Calculated properties

compound; space group; theory; result
Ta₂NiTe₆; No. 12; r²SCAN+rVV10; resistivity × MFP, worst axis 351 ×10⁻¹⁶ Ω m²
NaAl₂O₂(PO₄); No. 15; r2SCAN; "mean atoms-in-molecules (AIM) basin volume for Na 8.7 Å^3; mean atoms-in-molecules (AIM) basin volume for Al 3.4 Å^3; mean atoms-in-molecules (AIM) basin volume for P 2.7 Å^3; mean atoms-in-molecules (AIM) basin volume for O 16.2 Å^3"